Computed values

r2SCAN gives an H atom (of a hydroxyl; nearest O at 0.973 and 2.30 Å; its O has Ga at 1.88 Å (which has 4 O), Zn at 2.10 Å (5 O), Zn at 2.23 Å (5 O)) at interstitial H (charge +1; as a hydroxyl; nearest metals Ga at 2.4 Å, Zn at 2.5 Å, Zn at 2.7 Å, Zn at 2.8 Å and Ga at 2.9 Å) in InGaZnO4 in the amorphous phase (remark: such values missed their lab check, which had only other elements; a learned potential made the glass; includes a lasting rearrangement of the glass) a C_Q (e²qQ/h) of ²H of 0.274 MHz and an EFG asymmetry parameter η of 0.05.